According to DFT (r2SCAN), La8PdGe5 [I-4] has a calculated density of 6.40 g cm⁻³, a decomposition energy ΔEd (compound minus competing phases) of 31 meV/atom, an atomisation energy per atom of 4.83 eV atom⁻¹ and a Fermi-level density of states of 0.34 per eV per atom. At the DFT (r2SCAN) level, aluminium antimonate [P2/c] shows a calculated density of 5.89 g cm⁻³, a decomposition energy ΔEd (compound minus competing phases) of 11 meV/atom and an atomisation energy per atom of 5.22 eV atom⁻¹. According to DFT (r2SCAN), Ta₄Ni₄₈Ge₁₂C [P4mm] (NM calculation) has a calculated density of 10.05 g cm⁻³, an atomisation energy per atom of 4.99 eV atom⁻¹ and a Fermi-level density of states of 0.57 per eV per atom. According to DFT (r2SCAN), Na₂BiCu₄O₈ [I4/mmm] has a calculated density of 5.14 g cm⁻³, a decomposition energy ΔEd (compound minus competing phases) of 119 meV/atom, an atomisation energy per atom of 3.78 eV atom⁻¹ and a Fermi-level density of states of 0.10 per eV per atom. According to DFT (r2SCAN), Zr3W2Si3C [P63/mcm] has a calculated density of 8.92 g cm⁻³, a decomposition energy ΔEd (compound minus competing phases) of 4 meV/atom, an atomisation energy per atom of 6.80 eV atom⁻¹ and a Fermi-level density of states of 0.50 per eV per atom. At the r2SCAN+U level, CsLi₃Ni₁₀Te₂O₁₈ [C2/m] shows a calculated density of 5.39 g cm⁻³ and a decomposition energy ΔEd (compound minus competing phases) of 41 meV/atom. According to DFT (r2SCAN), CdP₂H [P2/c] has a calculated density of 3.53 g cm⁻³ and an atomisation energy per atom of 2.66 eV atom⁻¹. At the DFT (r2SCAN) level, La₃GaTe₆ [Cmc2₁] shows a calculated density of 5.69 g cm⁻³ and an atomisation energy per atom of 4.31 eV atom⁻¹. According to DFT (r2SCAN), Sc₃Hf₂Hg₂B₈ [P3̄m1] has a calculated density of 8.82 g cm⁻³, a decomposition energy ΔEd (compound minus competing phases) of 32 meV/atom, an atomisation energy per atom of 5.86 eV atom⁻¹ and a Fermi-level density of states of 0.35 per eV per atom. According to r2SCAN+rVV10, Ti3Ta3Ru8Sn2 [Pm-3m] has a calculated density of 11.81 g cm⁻³, a decomposition energy ΔEd (compound minus competing phases) of 82 meV/atom, an atomisation energy per atom of 6.78 eV atom⁻¹ and a Fermi-level density of states of 0.86 per eV per atom. At the DFT (r2SCAN) level, beta-K2SO4-type dibarium silicate shows a calculated density of 5.44 g cm⁻³ and an atomisation energy per atom of 6.14 eV atom⁻¹. As measured, Ba2SiO4 (Pnma) has a density of 5.4 g/cm³. According to r2SCAN+rVV10, Mg₂In₄SeS₇ [P1̄] has a calculated density of 4.29 g cm⁻³ and an atomisation energy per atom of 3.78 eV atom⁻¹.